Crystal  Symmetry  Case  Functional  Remark  Substitution energy [eV]
NaCl-type SnP  -  Bi atom occupying a Sn lattice site, 1 in 16  AM05  doubtful: it includes the strain energy of another functional's geometry  0.4
rock-salt ZrN  Fm-3m  O substituting for N, 1 in 16  PBEsol  -  -1.4
monoclinic GeSi$_{2}$N$_{4}$  P2$_{1}$/m  C atom occupying a N lattice site (site 3 of 4), 1 in 16  PBEsol  -  3.4
Al4P3N  P-43m  Ge substituting for P, 1 in 12  LDA  doubtful: it includes the strain energy of another functional's geometry  2.1